DFT results

As measured, CaGeO3 (perovskite, Pnma) has a static permittivity of 25 (approximate, decompressed high-pressure phase, infrared reflectivity). Calculations on orthorhombic CaGeO₃ perovskite (biaxially strained by -1.5% in the (100) plane) with DFT-PBEsol yield a static dielectric constant κ of 17.4.
With DFT (LDA), we obtain for Ge6SiC (R3m) (+1% uniaxial strain along [0001]) a calculated bandgap energy of 0.00 eV.
Calculations on Ti3Pd (I4/mmm) with TPSS yield a mean magnitude of the group velocity on the Fermi surface of 1.848 10⁵ m/s.
Calculations on GaAl₅Sb₃As₃ (P3m1) with DFT-PBEsol yield a B0 of 60 GPa.
With DFT-HSE06, we obtain for As₂O₂Se (I4/mmm) (remark: without LO-TO splitting) a maximum zone-center phonon frequency (no LO-TO splitting) of 464 1/cm.
With DFT-PBEsol, we obtain for MgCd₂S₃ (P3̄m1) a mean atomic volume of 19.0 Å3/atom.
With DFT-PBEsol, we obtain for YCo₂P₂ (I4/mmm) (biaxially strained by -1.6% in the (100) plane) a min. optical phonon freq. at Γ (imag. as negative) of 181.8 1/cm.
With HISS, we obtain for BaGeN₂ (P4/nmm) a mean atomic volume of 15.1 Å3/atom.